cubic indium monophosphide in No. 216, Vac_P-Sn_In, charge 0, atom: P with 3 In at 2.56 to 2.57 Å and 1 Sn at 2.64 Å, 2.6 Å from the defect by r2SCAN (remark: the vacancy's electrons may be shared out unevenly) -> Bader charge of P (ground state) -0.84 e, change in the Bader charge of P (from the perfect crystal) -0.02 e